Simulation summary

formula	space group	system	lab value	functional	result
CoPdNi2	R3m	-	-	GGA-PBEsol	unit-cell edge length a 2.566 Å; cell parameter along the c axis 24.50 Å; crystallographic density D_x 10.09 g cm⁻³; mean nearest-neighbor separation 2.453 Å; smallest interatomic separation 2.415 Å
CdS4Zn3	P-4m2, no. 115	substitutional Ga impurity at the Zn site (site 1 of 2), substituted fraction x = 1/12	-	r²SCAN	unit-cell edge length a 3.897 Å; cell parameter along the c axis 11.16 Å; mean distance between the dopant and its 4 nearest neighbours 2.414 Å; volume change per atom 1.362 %
SrTeV2O8	C2/m	-	-	r²SCAN	unit-cell edge length a 8.654 Å; lattice constant b 5.791 Å; cell parameter along the c axis 7.496 Å; crystallographic density D_x 3.937 g cm⁻³; mean nearest-neighbor separation 1.812 Å; avg. distance from Te to its 6 NNs 2.139 Å
Au4Cu4Ge	I4/mmm, no. 139	substitutional Ga impurity at the Au site, substituted fraction x = 1/12	-	r²SCAN	unit-cell edge length a 8.489 Å; cell parameter along the c axis 3.714 Å; mean distance between the dopant and its 12 nearest neighbours 2.804 Å; volume change per atom -0.689 %
Nb2Ta3	I4/mmm, no. 139	substitutional Mo impurity at the Ta site (next to 4 Nb and 4 Ta), substituted fraction x = 1/15	-	r²SCAN	unit-cell edge length a 3.301 Å; cell parameter along the c axis 16.45 Å; mean distance between the dopant and its 8 nearest neighbours 2.808 Å; volume change per atom -0.607 %
Rh2W	I41/amd, no. 141	-	-	r²SCAN	unit-cell edge length a 3.862 Å; cell parameter along the c axis 23.00 Å; crystallographic density D_x 15.09 g cm⁻³; mean nearest-neighbor separation 2.692 Å; smallest interatomic separation 2.691 Å
Rh7Ru5	P2/m, no. 10	-	-	r²SCAN	unit-cell edge length a 5.367 Å; lattice constant b 3.785 Å; cell parameter along the c axis 8.486 Å
cubic GeTe	Fm-3m	-	a = 5.996 Å (rock salt), density 6.14 g/cm³ (halite)	r²SCAN+rVV10	unit-cell edge length a 5.946 Å; crystallographic density D_x 6.327 g cm⁻³; mean nearest-neighbor separation 2.973 Å; avg. distance from Te to its 6 NNs 2.973 Å
AlC3Ti4	P63/mmc, no. 194	substitutional Ni impurity at the Al site, 25% Ni doping	-	r²SCAN	unit-cell edge length a 3.071 Å; cell parameter along the c axis 23.18 Å; mean distance between the dopant and its 12 nearest neighbours 2.819 Å; volume change per atom -1.790 %
N4NbTiZr2	P4mm, no. 99	-	-	r²SCAN	unit-cell edge length a 3.162 Å; cell parameter along the c axis 8.937 Å
PbS2Sn	P3m1, no. 156	substitutional Sb impurity at the Pb site, substituted fraction x = 1/9	-	r²SCAN+rVV10	unit-cell edge length a 3.967 Å; cell parameter along the c axis 7.863 Å; mean distance between the dopant and its 3 nearest neighbours 2.501 Å; volume change per atom -0.072 %
CdF6Rb2Zn	Fm-3m, no. 225	substitutional Hg impurity at the Cd site, substituted fraction x = 1/4	-	r²SCAN	unit-cell edge length a 8.555 Å; mean distance between the dopant and its 6 nearest neighbours 2.281 Å; volume change per atom 1.069 %
C5HfNbTi3	R3m, no. 160	-	-	r²SCAN	unit-cell edge length a 3.135 Å; cell parameter along the c axis 38.21 Å
Br2Sr2Te	P-3m1, no. 164	-	-	r²SCAN+D3(BJ)	unit-cell edge length a 4.836 Å; cell parameter along the c axis 8.661 Å
Ag5AsZn	P4/mmm, no. 123	-	-	r²SCAN	unit-cell edge length a 4.372 Å; cell parameter along the c axis 6.687 Å; crystallographic density D_x 8.830 g cm⁻³; mean nearest-neighbor separation 2.728 Å; avg. distance from As to its 8 NNs 2.696 Å
Au8CaNi4	C2/m, no. 12	-	-	r²SCAN	unit-cell edge length a 10.39 Å; lattice constant b 8.975 Å; cell parameter along the c axis 5.245 Å
Mg5Sc6Al	Cmmm	-	-	r²SCAN	unit-cell edge length a 5.026 Å; lattice constant b 15.10 Å; cell parameter along the c axis 7.106 Å
AgInTe2	I-42d, no. 122	-	a = 6.42, c = 12.59 Å (chalcopyrite, 298 K)	r²SCAN	unit-cell edge length a 6.519 Å; cell parameter along the c axis 12.82 Å
AgAu2	Fddd, no. 70	-	-	r²SCAN	unit-cell edge length a 5.915 Å; lattice constant b 5.916 Å; cell parameter along the c axis 23.93 Å
Pb5S5Se2Sn2	Cm, no. 8	substitutional Bi impurity at the Pb site (site 1 of 5), substituted fraction x = 1/15	-	r²SCAN	unit-cell edge length a 7.352 Å; lattice constant b 4.192 Å; cell parameter along the c axis 24.56 Å; mean distance between the dopant and its 6 nearest neighbours 2.934 Å; volume change per atom 0.172 %
Co3Rh	P63/mmc, no. 194	substitutional Fe impurity at the Co site, substituted fraction x = 1/18	-	GGA-PBEsol	unit-cell edge length a 5.076 Å; cell parameter along the c axis 4.065 Å; mean distance between the dopant and its 12 nearest neighbours 2.525 Å; volume change per atom 0.187 %
C2MoTa	P3, no. 143	-	-	r²SCAN	unit-cell edge length a 5.258 Å; cell parameter along the c axis 5.843 Å
GeYZr	-	(100) film, ca. 8 Å thick, in the ordered crystal's own setting	-	GGA-PBEsol	unit-cell edge length a 4.133 Å; lattice constant b 7.856 Å; mean nearest-neighbor separation 2.841 Å; vertical distance between the top and bottom atoms 6.234 Å
Se2TeY4	R-3m, no. 166	-	-	r²SCAN	unit-cell edge length a 4.061 Å; cell parameter along the c axis 40.34 Å